Q: What does RPBE give for the (001) facet of tetragonal W2B (ditungsten boride) in I4/mcm, No. 140 (slab: large)?
A: The RPBE adsorption energy of O is -1.71 eV.